DFT results

Hg2BeTe3 (Cmc21) was studied in DFT (r2SCAN) (remark: without LO-TO splitting), where its highest Γ-point phonon frequency equals 433 cm⁻¹.

iridarsenite (iridium diarsenide) (P21/c, No. 14) was studied in DFT (r2SCAN), where its r2SCAN phonon thermal conductivity in the a direction at room temperature from Boltzmann transport theory equals 28.15 W/m-K, its b-axis κ_l at room temperature obtained by solving the BTE with the r²SCAN functional equals 30.81 W/m-K, its r2SCAN BTE lattice thermal conductivity along c at room temperature equals 31.21 W/m-K, its Λ_50 at room temperature (phonon BTE, r2SCAN) equals 136.1 nm, its average lattice thermal conductivity κ_L at room temperature without isotope scattering (Boltzmann transport equation, r2SCAN) equals 29.97 W/m-K and its four-phonon scattering fraction for heat-carrying modes at room temperature from the Boltzmann transport equation with r2SCAN equals 2.2 %.